First-principles data

Within HSE06, F on O's site next to a vacancy of O in alpha-Al2O3 (R-3c) (charge 0, spin 1/2, about C1 symmetry, nucleus: Al with 3 O at 1.87 to 2.05 Å, with the most spin) (remark: the isotropic part lacks core polarization) is found to have a smallest-magnitude principal value of the ²⁷Al hyperfine tensor of 59.6 MHz, a ²⁷Al principal hyperfine constant A_ii (middle in magnitude) of 64.6 MHz and a largest-magnitude principal value of the ²⁷Al hyperfine tensor of 162 MHz.